Simulation summary

With PBE0-D3(BJ)//ωB97X-D3(BJ), we obtain for dissociative electron attachment to gas-phase Cu(O₂CH)₂ yielding rearranged Cu(O₂CH)⁻ and O₂CH (remark: not checked against measurements) a thermochemical onset at 0 K of 2.26 eV. Calculations on the reaction SiH(SiH₃)₂(g) + e⁻ → Si(SiH₃)₂(g) + H⁻(g) with ωB97M-V//ωB97X-D3(BJ) (remark: not checked against measurements) yield a thermochemical onset at 0 K of 2.19 eV. With B2GP-PLYP-D3(BJ)//ωB97X-D3(BJ), we obtain for gas-phase dissociative attachment (e + TaO(OH)₃ → OH + TaO(OH)₂⁻) (remark: not checked against measurements) a thermochemical onset at 0 K of 4.37 eV. Calculations on the ionizing electron–Ir(CO)(PH₃) collision in the gas phase that yields the Ir(PH₃) cation, a neutral CO fragment and 2 free electrons with r2SCAN-D4//ωB97X-D3(BJ) (remark: not checked against measurements) yield a thermochemical onset at 0 K of 10.13 eV.